| Crystal | Space group | Case | Method | Remark | Result |
|---|---|---|---|---|---|
| monoclinic HfO2 | - | Ni interstitial (Ni_i), net spin 1 μB at charge +1 and 0 μB at charge 0 | HISS | a lower electronic state was found; one vibration describes it poorly; the host also self-traps holes; such values missed their lab check | emission FWHM at 0 K for hole capture in charge state 0 0.39 eV |
| amorphous In-Ga-Zn-O (In:Ga:Zn = 5:1:3) | - | O atom (bonded to 3 In and 1 Zn; 3.61 Å from the defect) at an O vacancy (charge +2; the missing O was bonded to 2 In and 2 Zn; nearest metals In at 2.3 Å, In at 2.5 Å, Zn at 2.5 Å, Zn at 2.7 Å and Zn at 2.8 Å) | r²SCAN | such values missed their lab check; a learned potential made the glass; includes a lasting rearrangement of the glass | ¹⁷O quadrupole coupling constant (C_Q) 2.72 MHz; asymmetry parameter of the nuclear quadrupole interaction 0.64 |
| β-Si3N4(0001) with 6.0 NH2/nm² and 6.0 NH/nm² | - | band of the N-H stretch of NH bonded to Hf and Si (one mode per cell) at the reacting site after the step N-H* + N-HfCl3* → (N)2HfCl2* + HCl (earlier: HfCl4 binds at N-H and loses Cl as HCl), 1.5 nm² cell | GGA-PBEsol | another conformer than in r2SCAN+rVV10; the product may have lower forms | average length of the bonds undergoing the stretching vibration 1.030 Å |
| H2O2* → OOH* + H* on Rh(111) already carrying 3.0 × 10¹⁴ CH2CHCH2/cm² | - | 1.01 nm² cell | harmonic transition-state theory on r2SCAN+rVV10//rev-vdW-DF2 | the same calculation in rev-vdW-DF2 missed its lab check on clean surfaces' barriers; the slab's lower magnetic state isn't used; may be too fast, as any rise to the separated fragments isn't counted; a reactant or product has no intact minimum | log10 k_fwd (s⁻¹) at 200 °C 9.0; log10 k_fwd (s⁻¹) at 300 °C 9.6; log10 k_fwd (s⁻¹) at 400 °C 10.1 |
| pristine InAs (110) facet | - | C atom (in C2H5; bonded to 3 H and C) of the adsorbed product of the step ZnEt2 → ZnEt* + Et*, coverage 0.64 per nm² | r2SCAN ΔSCF on r2SCAN+rVV10 geometries | its lab check passed, but had no case like this; the product may have lower forms | EB(C 1s) (adsorbate-free surface E_vac = 0, calibrated to one experimental line) 289.07 eV |
| gas-phase dissociative ionization e⁻ + V(vinyl)4 → V(vinyl)3 + C2H3⁺ + 2 e⁻ | - | - | ωB97M-V//ωB97X-D3(BJ) | not checked against measurements; far from the other functionals | thermochemical threshold at 0 K 10.53 eV |
| α-quartz SiO2(0001) surface with 9.7 geminal silanols/nm² | - | band of the rock of CH3 bonded to Si (mixed with the antisymmetric Si-C stretch of CH3 bonded to Si; the 2nd highest in wavenumber of 3 such; 2 modes per cell) at the reacting site after the step O-H* + SiMe3(NMe2) → O-SiMe3* + HNMe2, 1.4 nm² cell | GGA-PBEsol | not checked against measurements; the product may have lower forms; rough, from few k-points | infrared band strength per cell, summed over the two in-plane axes 83 km/mol |
| adsorbate-free hexagonal La2O3(0001) | - | C atom (bonded to H, N and C; one of 2 alike) of intact adsorbed pyridine, coverage 0.83 per nm² | r2SCAN on r2SCAN+rVV10 geometries | - | initial-state Bader charge of C (no core hole) 0.54 e |
| gaseous AcOtBu | - | name: tert-butyl acetate | binary-encounter-Bethe (BEB) theory on G0W0 levels//ωB97X-D3(BJ) | not checked against measurements | electron energy E_max at peak ionization cross section 80 eV |
| gaseous nitrogen trifluoride (NF3) | - | N atom (bonded to 3 F), isolated molecule | CCSD(T) with a fixed core hole on r2SCAN+rVV10 geometries | - | N 1s BE shift from N with 3 bonded H neighbors in NH3 vapor 8.87 eV |
| Ga-site Sn with added H close to the a-HfO2/a-InGa3Zn2O8 interface | - | 1.2 Å into the amorphous InGa3Zn2O8 from interface 1 | TASK | one site in one model; one charge is only metastable; includes a wider rearrangement of the stack; the same calculation in HSE06 missed its lab check | defect level (+2/+1) above EV of a-InGa3Zn2O8 4.56 eV |
| ring opening of Si(OH)2O(SiH2O) (a cluster model for strained SiO2) by H3PO4 in water at the Si–O bond of Si(OH)2-O | - | 3 further explicit waters, etchant at 1 mol/L, associative path | PBE0-D3(BJ)/SMD//B3LYP-D4 | this method missed its lab check | Gibbs energy of the addition intermediate at 25 °C measured from the isolated reactants -9.8 kJ mol⁻¹ |
| gaseous BCl(NH2) | - | name: amidochloroboron | binary-encounter-Bethe (BEB) theory on G0W0 levels//ωB97X-D3(BJ) | not checked against measurements | total cross section for ionization by electron impact at 10 eV 0.158 Å²; total cross section for ionization by electron impact at 12 eV 0.429 Å²; total cross section for ionization by electron impact at 15 eV 1.38 Å²; total cross section for ionization by electron impact at 20 eV 3.17 Å²; total cross section for ionization by electron impact at 30 eV 5.71 Å²; total cross section for ionization by electron impact at 50 eV 7.74 Å² |
| GaInO4Zn | P2/m | vacancy-N pair (VIn–NO), Ga and Zn ordered in rows, charge -1, spin 1/2, on the In site with 6 O at a mean 2.19 Å and the O site with 1 Ga and 3 In at a mean 2.15 Å, about C1 symmetry, nucleus: O with 2 Ga at 1.88 to 1.95 Å and 2 Zn at 2.00 to 2.25 Å, 2.72 Å from the atom with the most spin | HSE | this charge is never the stable one | isotropic hyperfine interaction with the oxygen-17 nucleus -15.6 MHz; ¹⁷O dipolar hyperfine coupling T (A∥ = a_iso + 2T) -4.61 MHz; electric quadrupole interaction constant eQV_zz/h of O-17 4.52 MHz; nuclear quadrupole coupling asymmetry η 0.55; net unpaired spin inside the atomic Voronoi polyhedron 0.026 electrons; l = 0 projected spin population in the atom's PAW sphere 0.002 electrons |
| (2×2) phase of fcc-site O on Ir(111) at 1/4 ML coverage | - | F atom (bonded to S; F-S 1.57 Å; one of 2 alike) of intact adsorbed SF4, coverage 0.98 per nm² | r2SCAN ΔSCF on r2SCAN+rVV10 geometries | its lab check passed, but had no case like this; at best metastable, as a reacted form is lower | F 1s binding energy (referenced to the Fermi level, calibrated to one measured line) 686.24 eV |
| adsorbate-free RuAl(110) | - | ordered monolayer of the alkyne C10H18 (R-C≡CH → RCC* + ½ H2, R = octyl), 5.32 molecules per nm², 2 per cell | optB88-vdW on rev-vdW-DF2 geometries | this kind of calculation missed its lab check; r2SCAN+rVV10's magnetism here may be an artefact; such changes were mostly too negative; noisy by about 0.05 eV | change in work function after coating (Δφ) -1.26 eV |
| Ge(110), with one H on each top Ge atom | - | etch step (*Ge)(*GeH)2Ge• + CH3Cl(g) → (*Ge)(*GeH)2GeCl + CH3(g) (the dangling bond taking Cl from CH3Cl), 1.36 nm² cell | transition-state theory on HSE06-D3(BJ)//r2SCAN+rVV10 with a CCSD(T) cluster correction | this method missed its lab check on barriers; semilocal DFT tends to lower or remove radicals' barriers | log10(r/s⁻¹) for barrier crossing per vacant site from the gas at 1 Torr and 25 °C -4.2; log10(r/s⁻¹) for barrier crossing per vacant site from the gas at 1 Torr and 250 °C -0.8; log10(r/s⁻¹) for barrier crossing per vacant site from the gas at 1 Torr and 600 °C 1.3; log₁₀ of the surface reaction rate constant k (s⁻¹) from the adsorbed state at 25 °C 1.7; log₁₀ of the surface reaction rate constant k (s⁻¹) from the adsorbed state at 250 °C 6.3 |
| bare cubic TaN(100) | - | recoil ejection of Ta from the surface, kick along the outward normal to the Ta atom, which has 5 Ta-N bonds to the surface and lies 0.35 Å below the highest atom, 0.77 nm² cell at 0 K, one trajectory after a recoil of 9.477 eV | r2SCAN molecular dynamics | - | local moment μ_Ta (within atomic spheres, t = 204.48 fs) 2.16 Bohr magnetons; local moment μ_Ta (within atomic spheres, t = 269.04 fs) 2.14 Bohr magnetons |
| aqueous cleavage of the Si-O bond of SiF3-OAl(OH)3⁻ (a cluster model of a silicate of Al) by F⁻ | - | 3 further explicit waters, etchant at 1 mol/L, associative path | ωB97M-V/SMD//B3LYP-D4 | this method missed its lab check; continuum solvation is poor at so high a charge; includes the metal's uptake of water; the metal may hold too few waters; forms with a further bridge, which can be much lower, were left out | Gibbs free energy of the fourth transition state (Si-O bond cleavage) relative to the separated reactants at 25 °C 38.1 kJ mol⁻¹; ΔG of the product complex vs. separated reactants (25 °C) 13.8 kJ mol⁻¹ |
| splitting of surface-bound N(CH3)2 into adsorbed CH3NCH2 and one hydrogen adatom on the aluminum-terminated (110) face of Al3Ti precovered with 11.4 carbon atoms per square nanometer | - | 1.4 nm² cell | rev-vdW-DF2 | the barrier may be too high, as the path starts above the reactants' lowest state; the surface itself rearranges; may include a further rebuilding of the surface | carbon-hydrogen distance in the activated complex (bond being broken) 1.83 Å; rigid-slab imaginary frequency at the first-order saddle point, given as a positive number 241 cm^-1; ZPVE correction to the forward barrier height -0.15 eV |
| α-Al2O3 | R-3c | interstitial Ru, charge -1, spin 1/2, about C1 symmetry, nucleus: Al with 4 O at 1.78 to 2.00 Å and 1 Ru at 2.28 Å, 2.28 Å from the atom with the most spin | PBEsol on HSE06 geometries | this charge is never the stable one; the isotropic part lacks core polarization | ²⁷Al Fermi contact coupling A_iso -9.56 MHz; ²⁷Al anisotropic hyperfine constant b (A∥ = a + 2b) 1.04 MHz |
| monoclinic (P21/c) Hf0.5Zr0.5O2 with Sc on 6.25% of the cation sites and P on 6.25% of the cation sites | - | stress-free, one quasi-random Hf14Zr14Sc2P2O64 cell | r2SCAN+rVV10 | not checked against measurements | Hill average of the bulk modulus, KH 197 GPa; modulus of rigidity (Hill average) 83 GPa |
| reaction Ir(C2H4)2(Cp)* → Ir(C2H4)2* + (Cp)* on Si-terminated IrSi(011) (axes b < a < c) | - | - | RPBE//rev-vdW-DF2 | the barrier may be far too high, as the path may not begin at the reactant's lowest pose; DFT didn't follow the whole path; the reactant is unbound in this method, so this means little | barrier height from the adsorbed reactant to the transition state 0.49 eV |
| NH2 adsorbed on CH3-precovered Ru(0001) with 5.9 CH3 per nm² | - | 1.02 nm² cell | r2SCAN+rVV10//rev-vdW-DF2 | the same calculation in rev-vdW-DF2 missed its lab check on clean surfaces | formation energy relative to NH3(g) and H2(g) -0.47 eV; adsorption energy relative to that on the clean surface (positive = destabilized) 0.34 eV |
| Si2H6* → SiH3SiH2* + H* on Si-terminated PtSi(011) (b < a < c) with 5.1 F nm⁻² preadsorbed | - | 1.58 nm² cell | RPBE//rev-vdW-DF2 | - | reverse barrier height, Eb,rev, from products at infinite separation on the surface 0.33 eV |
| (CH3)3CNH2 on O/Mo(110) at an O precoverage of 10.7 atoms/nm² | - | 1.12 nm² cell | RPBE//rev-vdW-DF2 | the same calculation in rev-vdW-DF2 missed its lab check on clean surfaces; the layer has a lower arrangement that the search missed | adsorption energy E_ads (negative = bound) -0.23 eV |
| bromine transfer from adsorbed SiBr2Cl2 to the Si-terminated HfSi(210) surface (b < c < a setting) to form adsorbed SiBrCl2 | - | - | harmonic transition-state theory on RPBE//rev-vdW-DF2 | the reactant is unbound in this method, so this means little | log10 k_fwd (s⁻¹) at 200 °C 9.6; log10 k_fwd (s⁻¹) at 300 °C 10.2; log10 k_fwd (s⁻¹) at 400 °C 10.6 |
| amorphous In-Ga-Zn-O (In:Ga:Zn = 1:3:6) | - | O atom (bonded to 2 Ga and 1 Zn; 3.29 Å from the defect) at interstitial H (charge -1; as H on metal; nearest metals Ga at 1.6 Å, Ga at 2.0 Å, Ga at 2.9 Å, In at 3.0 Å and Zn at 3.3 Å) | LAK on r2SCAN geometries | such values missed their lab check; a learned potential made the glass; usually not the lowest form at this charge | ¹⁷O quadrupole coupling constant (C_Q) 5.15 MHz |
| B2Ti | P6/mmm | substitutional Ga impurity at the Ti site (GaTi) | r²SCAN | not checked against measurements; may not be converged with the cell's size | dissolution energy of Ga with elemental bulk Ga and Ti as reference states 5.62 eV |
| Al at the coincidence interface of Ru(0001) with N-terminated WC-type TaN(0001) | - | one solute atom per 1.01 nm², matched at 16:13 surface cells, rotated by 13.9°, TaN strained by 2.2% and 2.2% | GGA-PBEsol | not checked against measurements; an idealized interface, with no sites tried inside the TaN | min E_seg vs. substitutional solute in bulk Ru (E_seg < 0: segregation favored) -1.04 eV |
| amorphous In-Ga-Zn-O (In:Ga:Zn = 10:1:1) | - | In atom (with a share of the trapped electrons; neighbours O at 2.17, 2.21, 2.34, 2.51 and 2.58 Å; nearest metal In at 3.06 Å; 2.91 Å from the defect) at interstitial H (charge -1; as a hydroxyl; nearest metals In at 2.3 Å, Zn at 2.4 Å, In at 2.5 Å, In at 2.7 Å and In at 2.9 Å) | r2SCAN ΔSCF | not checked against measurements; a learned potential made the glass; it may ionize in a larger cell; metals trap two of the electrons, and in HSE06 such forms are almost never as stable as charge +1; includes a lasting rearrangement of the glass; without the cell's charged background, about 0.2 eV higher per unit of positive charge | In 3d core-level binding energy shift relative to the In average in the defect-free film -0.62 eV |
| polar orthorhombic (Pca21) Hf0.5Zr0.5O2 with Sn on 6.25% of the cation sites | - | (111) film at 0% biaxial strain, one quasi-random Hf15Zr15Sn2O64 cell, uniform polarization reversal with oxygen crossing the cation planes, through Pbcm | LDA | the same calculation in r2SCAN+rVV10 missed its lab check; real films switch at far lower fields | forward intrinsic coercive field (maximum-slope estimate from the switching path) 16.0 MV/cm; intrinsic coercive field from max. dE/dP along the path, backward switching 16.8 MV/cm |